Calculated properties

When a sulfur-on-nitrogen substitution (next to 1 In and 5 Sc) in InN6Sc5 (C2/m) (sublattice concentration 1/12) is calculated with PBEsol, the unit-cell parameter a is 16.72 Å, the b lattice parameter is 3.227 Å, the c is 5.582 Å, the ⟨dNN⟩ (dopant site, 6-fold coordination) is 2.430 Å and the relative change in volume per atom is 4.128 %.
We ran PBEsol on a two-dimensional structure of AlB3P4 and found that its VBM depth below vacuum is 5.27 eV.
When the (11-20) face of PdRuSi4 (R-3m) (8.1 Å slab) is calculated with PBE, the γ_surf is 1.13 J m-2.
When the (11-20) face of As2BGa (R3m) (11.2 Å slab) is calculated with PBE+D3(BJ), the theoretical lowest direct band-gap energy E_dir is 0.710 eV.
When the (010) face of As2GaIn3Sb2 (Cm) (8.8 Å slab) is calculated with PBEsol, the γ_surf is 0.49 J m-2.
When a neutral interstitial hydrogen atom in Co3In2S2 (R-3m) (pure-element reservoirs, 28-atom supercell) is calculated with PBE (remark: doubtful: it includes the strain energy of another functional's geometry), the formation energy E_f is 0.12 eV.
We ran PBEsol on the (010) face of Ca2Cu (Pnma) (8.3 Å slab) and found that its γ_surf is 0.71 J m-2.
We ran PBEsol on a two-dimensional structure of Mo2Se8TaW and found that its average distance from each atom to its closest neighbor is 2.530 Å, its thickness between the outermost atoms is 3.364 Å, its unit-cell parameter a is 6.609 Å, its b lattice parameter is 11.45 Å, its average nearest-neighbor distance around Ta (CN = 6) is 2.555 Å and its average nearest-neighbor distance around W (CN = 6) is 2.529 Å.
When Ge substituting for Al in TaRu2Al (P4/mmm) (12.5% Ge) is calculated with PBE (remark: doubtful), the density of states N(E) averaged over approximately EF ± 0.4 eV is 0.345 states/eV per atom.
When the (0001) surface of dhcp La (P63/mmc) (6.1 Å film) is calculated with PBE, the average distance from each atom to its closest neighbor is 3.558 Å, the slab thickness d between the centres of the outermost atoms is 2.814 Å and the shortest interatomic distance d_min is 3.558 Å.
We ran LDA on AlInO4Zn (Imma) and found that its me* is 0.26 m₀.
When the (11-20) face of CdO2Zn (P3m1) (10.1 Å slab) is calculated with r2SCAN, the average distance from each atom to its closest neighbor is 1.991 Å, the slab thickness d between the centres of the outermost atoms is 8.923 Å and the shortest interatomic distance d_min is 1.870 Å.